When CrVZrN3 (P3m1) (-0.75% biaxial strain in the (0001) plane) is calculated with GGA-PBEsol, the electronic DOS in a window of about ±0.2 eV centered on the Fermi energy is 0.478 states/eV per atom, the spin polarization near the Fermi level is -2.31 %, the largest on-site spin moment is 2.222 Bohr magnetons, the MCA energy (positive for easy-axis anisotropy) is -0.003 meV/atom, the magnetocrystalline anisotropy energy per unit volume (positive values favor an easy axis) is -0.052 MJ/m³ and the μ_orb of the most magnetic element is -0.024 Bohr magnetons. When TaNi6Cd (P4/mmm) (-2% biaxial strain in the (001) plane) is calculated with BEEF-vdW, the electronic DOS in a window of about ±0.2 eV centered on the Fermi energy is 0.807 states/eV per atom, the strain energy is 7.779 meV/atom and the mean in-plane stress σ∥ (positive = tensile) is -4.928 GPa. When AgPd2RhMg4 (R-3m) (under biaxial strain of +3% in the (11-20) plane, other dimensions fixed) is calculated with r²SCAN, the electronic DOS in a window of about ±0.2 eV centered on the Fermi energy is 0.411 states/eV per atom, the strain energy is 18.44 meV/atom and the mean in-plane stress σ∥ (positive = tensile) is 5.815 GPa. When CdCoFe (P3m1) is calculated with GGA-PBEsol, the electronic DOS in a window of about ±0.2 eV centered on the Fermi energy is 1.101 states/eV per atom, the spin polarization near the Fermi level is -64.82 % and the largest on-site spin moment is 2.655 Bohr magnetons. When PtPdGe (P63mc) ((0001) plane strained biaxially by +1.2%) is calculated with GGA-PBEsol, the electronic DOS in a window of about ±0.2 eV centered on the Fermi energy is 0.367 states/eV per atom, the strain energy is 2.860 meV/atom and the mean in-plane stress σ∥ (positive = tensile) is 2.414 GPa. We ran MS-B86bl on Mg2Cd3InCu2 (C222) (on the lattice of Mg2Cd3AgCu2) (remark: doubtful) and found that its electronic DOS in a window of about ±0.2 eV centered on the Fermi energy is 0.366 states/eV per atom. When titanium carbide (TiC) (P-6m2) is calculated with GW (G0W0 from PBEsol), the electronic DOS in a window of about ±0.2 eV centered on the Fermi energy is 0.183 states/eV per atom and the avg. Fermi velocity vF is 2.788 10⁵ m/s. When titanium diselenide (TiSe2) (P63mc) (1 GPa) is calculated with OFR2 (remark: doubtful: the average over energy may be far from the value at the Fermi level itself, and can even change the other way), the electronic DOS in a window of about ±0.2 eV centered on the Fermi energy is 0.300 states/eV per atom.